Task: estimate the r²SCAN+rVV10 result for ZnGe2P2 (I41/amd).
Answer: net spin moment 0.00 μB/atom